Computed values

crystal  space group  method  result
intermetallic Au2Zn4Ga  C2/m  r2SCAN meta-GGA  ⟨V_Bader⟩(Au) 22.8 Å^3; ⟨V_Bader⟩(Zn) 13.9 Å^3; ⟨V_Bader⟩(Ga) 14.1 Å^3
RbK2AmV2O8  P-3m1  r2SCAN meta-GGA  ⟨V_Bader⟩(Rb) 27.0 Å^3; ⟨V_Bader⟩(K) 19.5 Å^3; ⟨V_Bader⟩(Am) 17.6 Å^3; ⟨V_Bader⟩(V) 7.6 Å^3; ⟨V_Bader⟩(O) 17.9 Å^3
intermetallic AgZnAl2  C2/m  r2SCAN meta-GGA  ⟨V_Bader⟩(Ag) 21.0 Å^3; ⟨V_Bader⟩(Zn) 16.8 Å^3; ⟨V_Bader⟩(Al) 13.0 Å^3
RuRhSi2 (ruthenium rhodium silicide)  Cm  r2SCAN meta-GGA  ⟨V_Bader⟩(Ru) 15.4 Å^3; ⟨V_Bader⟩(Rh) 15.4 Å^3; ⟨V_Bader⟩(Si) 10.1 Å^3